Calculated properties

Q: What does r²SCAN give for W$_{2}$Al in I4/mmm?
A: The cell volume per atom is 15.6 Å^3/atom.

Task: estimate the r²SCAN result for La4Pt3 in R-3c.
Answer: cell volume per atom 27.9 Å^3/atom

Task: estimate the B3LYP result for CaZn3O4 in Cm.
Answer: cell volume per atom 13.5 Å^3/atom

Task: estimate the HSE06 result for Li$_{2}$HfO$_{3}$ in Cmmm.
Answer: cell volume per atom 10.6 Å^3/atom

Q: What does r²SCAN give for LaAu2Al3 in C2/m?
A: The cell volume per atom is 20.0 Å^3/atom.

Task: estimate the r²SCAN result for TbFeSi in P4/nmm.
Answer: cell volume per atom 18.2 Å^3/atom

Q: What does r²SCAN+rVV10 give for Ge$_{2}$Te$_{3}$ in R$\bar{3}$?
A: The cell volume per atom is 33.9 Å^3/atom.

Q: What does HSE06 give for La$_{8}$Ti$_{8}$Sb$_{7}$AsO$_{48}$ in P312?
A: The cell volume per atom is 13.4 Å^3/atom.